Within r²SCAN, a Ga atom (bonded to 5 O at 1.88 to 2.03 Å) in a-InGaZnO4 at a low density of 4.75 g/cm³ (no defects, quench #3) (remark: such values missed their lab check; a learned potential made the glass) is found to have a ⁷¹Ga quadrupolar coupling constant C_Q of -14.6 MHz and an electric field gradient asymmetry parameter of 0.66. A Ga atom (bonded to 5 O; 3.89 Å from the defect) at an O vacancy (charge 0; the missing O was bonded to 3 Ga; nearest metals Ga at 1.2 Å, Ga at 1.9 Å, Ga at 2.5 Å, Ga at 3.3 Å and Ga at 3.4 Å) in Ga2O3 in the amorphous state was studied in r²SCAN (remark: such values missed their lab check; a learned potential made the glass; includes a lasting rearrangement of the glass), where its ⁷¹Ga quadrupolar coupling constant C_Q equals -9.2 MHz and its electric field gradient asymmetry parameter equals 0.60. Within r²SCAN, a Ga atom (with a share of the trapped electrons; neighbours O at 1.91, 1.94 and 2.02 Å; nearest metal In at 2.91 Å; 1.58 Å from the defect) at an O vacancy (charge 0; the missing O was bonded to 2 In and 1 Ga; nearest metals Ga at 1.6 Å, In at 2.2 Å, In at 2.6 Å, Ga at 3.0 Å and In at 3.6 Å) in amorphous ternary oxide containing indium and gallium in a mole ratio of 3 to 1 (remark: such values missed their lab check; a learned potential made the glass) is found to have a ⁷¹Ga quadrupolar coupling constant C_Q of -19.5 MHz and an electric field gradient asymmetry parameter of 0.82.